Calculated properties

[r2SCAN+rVV10] AlN(0001) with a 3:4 ratio of adsorbed F to top-layer Al, C atom (bonded to H and 2 C; one of 3 alike) of intact adsorbed pyridine, adsorbate coverage of 1.00 per nm² (remark: the slab has an unscreened polarization field; a bond of the surface opens): bond length C-H = 1.08 Å, shortest bond length C-C = 1.37 Å, longest bond length C-C = 1.39 Å, height above the adsorbate-free surface's top heavy atom = 2.0 Å
[RPBE//rev-vdW-DF2] *SiCl3OH → *SiCl2OH + *Cl on Mo5Si3(110) (Si-terminated) (remark: not checked against measurements): reaction energy (each species adsorbed separately) = -0.96 eV
[HSE06] tetragonal SrTiO3 (space group I4/mcm), Os on Ti's site, charge +1, spin 3/2, about C1 symmetry, nucleus: O with 1 Os at 1.95 Å, 1 Ti at 2.00 Å and 2 Sr at 2.69 to 2.78 Å, 1.95 Å from the atom with the most spin (remark: some of the distortion may be the host's own): isotropic ¹⁷O hyperfine coupling a = -1.98 MHz, axial ¹⁷O hyperfine coupling b (A∥ = a + 2b) = 3.65 MHz, quadrupole coupling eQVzz/h of ¹⁷O = -4.04 MHz, field-gradient asymmetry η = 0.02, net spin on the atom (in its Voronoi cell) = 0.137 electrons, net s spin on the atom (in its PAW sphere) = 0.001 electrons
[r2SCAN] alpha-quartz silica, Cu–Ga defect pair (Cu_i–Ga_Si), lowest-energy configuration for each charge state (remark: the supercell may bias an open shell's anisotropy; not checked against measurements): slope of the formation energy with tensile biaxial strain in the (001) plane (charge +1, Fermi level at the valence band top) = -91 meV/%, slope of the formation energy with tensile strain under uniaxial stress along [100] (charge +1, Fermi level at the valence band top, minimum over orientations) = -84 meV/%, slope of the formation energy with tensile strain under uniaxial stress along [100] (charge +1, Fermi level at the valence band top, maximum over orientations) = -13 meV/%
[rev-vdW-DF2] adlayer of CH3 on Al-terminated D023-ZrAl3(110), lateral cell area: 1.47 nm² (remark: the surface itself rearranges): work function (6.8 per nm²) = 4.48 eV, mean Bader charge per adsorbate (6.8 per nm²) = -0.71 e, work function (10.2 per nm²) = 4.41 eV, mean Bader charge per adsorbate (10.2 per nm²) = -0.72 e
[rev-vdW-DF2//r2SCAN+rVV10] ScF3(100) (5-fold-coordinated site), ligand transfer F* + AlCl(CH3)2 → CH3* + AlFCl(CH3), which hands CH3 to a top Sc atom (originally bonded to 5 F; already with 1 CH3 in place of as many F), A = 1.62 nm² per surface cell (remark: r2SCAN+rVV10 missed its lab check on barriers; a higher saddle may lie on the way; a lower path may exist; other bonds change too): activation barrier (from the adsorbed state) = 1.95 eV, transition-state energy (relative to the separated reactants) = 0.00 eV, reverse barrier (from the adsorbed products) = 0.25 eV
[HSE06] monoclinic zirconia (space group P21/c), substitutional Se on the O site, charge -1, spin 1/2, on the O site with 3 Zr at a mean 2.09 Å, about C1 symmetry, nucleus: Zr with 7 O at 2.06 to 2.31 Å, 5.59 Å from the atom with the most spin: net spin on the atom (in its Voronoi cell) = 0.004 electrons, net s spin on the atom (in its PAW sphere) = 0.001 electrons, net d spin on the atom (in its PAW sphere) = 0.003 electrons
[LAK on r2SCAN geometries] reduced-density amorphous InGaZnO4 (ρ = 5.24 g cm⁻³), O atom (neighbours Ga at 1.98 Å (which has 5 O), Ga at 2.05 Å (4 O), In at 2.08 Å (3 O); 2.33 Å from the defect) at an O vacancy with one H 2.5 Å away (charge 0; as H on metal; the missing O was bonded to 1 In, 1 Ga and 1 Zn; the metals nearest to the vacant site are In at 2.0 Å, Zn at 2.2 Å, In at 2.6 Å, Ga at 3.1 Å and Zn at 3.1 Å) (remark: not checked against measurements; a learned potential made the glass; this form is never the stable one in HSE06): isotropic ¹⁷O hyperfine coupling = -22.4 MHz, principal ¹⁷O hyperfine value (smallest in size) = -11.7 MHz, principal ¹⁷O hyperfine value (middle in size) = -12.1 MHz, principal ¹⁷O hyperfine value (largest in size) = -43.5 MHz